DFT results

Calculations on a Si atom (in H2ISi; bonded to 2 H and I, and to N of the surface) of reacted SiH2I2 (split into H2ISi (on N) and I (with no bond to the surface)) on Si(100)-(2×1), with one NH2 and one H on each dimer, and every NH2 on the same side of the row (coverage 0.85 per nm²) with PBEsol ΔSCF on r²SCAN+rVV10 geometries (remark: not checked against measurements; other products may be lower) yield a core-level Si 2p3/2 binding-energy shift (relative to Si bonded to 2 H and 2 I in gaseous SiH2I2) of -1.78 eV.